First-principles data

At the r²SCAN level, NaAg2Cl3 in I4/mmm shows a hole mass (harmonic mean over directions) of 0.758 m_e.
According to AM05, Ta4Au in Fmmm has a density of states within about 0.4 eV of the Fermi level of 0.939 states/eV per atom.
At the HSE06+D3(BJ) level, BiSbAlS4Br in Cm shows a lowest optical phonon at the zone centre (negative if imaginary) of 55.73 cm⁻¹.
At the DFT-LDA level, RaAs2O6 in P-31m shows a mean electronic relative permittivity of 3.535, a long-wavelength refractive index (mean over directions) of 1.880 and a birefringence (extraordinary less ordinary index) of -0.094.
According to r²SCAN, tetragonal diiron boride (at 4 gigapascals) has a lowest optical phonon at the zone centre (negative if imaginary) of -135.1 cm⁻¹.
At the r²SCAN level, Sb2GeS in I-42d shows a density of 4.958 g/cm³, a mean distance to the nearest neighbour of 2.709 Å, a lattice constant a of 5.518 Å, a lattice constant c of 15.32 Å and a mean distance from the Sb site to its 4 nearest neighbours of 2.735 Å.
According to DFT-LDA, HfNi5 in Cmmm ((100) plane strained biaxially by +3%) (remark: doubtful: the average over energy may be far from the value at the Fermi level itself, and can even change the other way) has a density of states within about 0.2 eV of the Fermi level of 1.039 states/eV per atom.
According to DFT-LDA, B11 TiAu in P4/nmm has a density of states within about 0.2 eV of the Fermi level of 0.506 states/eV per atom and a mean Fermi velocity of 4.200 10⁵ m/s.
According to AM05, Ag4Cl3Br in Pm-3m has a volume of 21.3 Å³/atom.
At the SevenNet-0 (machine-learned potential) level, CoIrPt8 in P4/m shows a bulk modulus of 230 GPa.
According to r²SCAN, Ti3Nb3Al2C4 in P-3m1 has a density of 5.545 g/cm³, a mean distance to the nearest neighbour of 2.267 Å, a lattice constant a of 3.096 Å, a lattice constant c of 18.92 Å and a mean distance from the Nb site to its first shell of neighbours of 2.199 Å.
According to QSGW, w-BN in P63mc has a calculated band gap of 7.25 eV. When BN (phase not stated) is measured, the band gap is 6.0 eV (indirect).